* Sc2S3 [Fddd], (010) surface, 10.3 Å film: r²SCAN+rVV10 VBM depth below vacuum 5.8 eV
* LaAl2Si2 [P-3m1], neutral La vacancy, 45-atom cell: DFT-PBEsol mean density of states in a window of roughly ±0.4 eV centred on EF 0.306 states/eV per atom
* potassium μ-oxo-bis(pentachlororuthenate(IV)) [I4/mmm]: DFT-r2SCAN computed ε(lowest unoccupied) − ε(highest occupied) 0.790 eV
* Ba₂Mg₃Ag [R3̄m], cesium dopant on a barium site (CsBa), site fraction 1/8: optB86b-vdW mean density of states in a window of roughly ±0.4 eV centred on EF 0.833 states/eV per atom